Computed values

- Cu2AgAu4 in Pbam, neutral Cu on the Ag site, 28-site supercell: DFT-r2SCAN DOS near E_F (about ±0.4 eV) 0.288 states/eV per atom